Simulation summary

Task: estimate the LDA result for RbYIn$_2$I$_6$ [R3, #146].
Answer: calculated band gap 1.9 eV

Task: estimate the PBEsol result for N substituting for B (NB) (site 4 of 4) in beta-B$_3$Si (sublattice concentration 1/24).
Answer: substitution energy 2.9 eV

Task: estimate the r2SCAN result for Fr$_3$As (0001) [P6$_3$/mmc, #194] (22.7 Å thick layer).
Answer: D(E) averaged from about 0.2 eV below to about 0.2 eV above E$_F$ 0.659 states/eV per atom

Q: What does HSE06 give for Al substituting for Sn (AlSn) in SnGe$_3$ [R$\bar{3}$m, #166] (sublattice concentration 1/8) (remark: doubtful: it includes the strain energy of another functional's geometry)?
A: The substitution energy is 0.0 eV.

Q: What does HSE06 give for the (10-10) surface of MgHfSn2 [R-3m] (4.8 Å film)?
A: The calculated band gap is 0.0 eV.

Q: What does r²SCAN+D3(BJ)+SOC give for Sn substituting for W (site 2 of 3) in TaW3N4 [Pmm2] (1 in 12) (remark: doubtful: it includes the strain energy of another functional's geometry)?
A: The substitution energy is 2.6 eV.

Task: estimate the PBEsol result for In5P3As2 [C2] (remark: without LO-TO splitting).
Answer: highest Γ-point phonon frequency 326 cm-1

Task: estimate the r²SCAN+SOC result for a neutral N vacancy in TiMoCN [P3] (36-atom cell).
Answer: D(E) averaged from about 0.4 eV below to about 0.4 eV above E$_F$ 0.387 states/eV per atom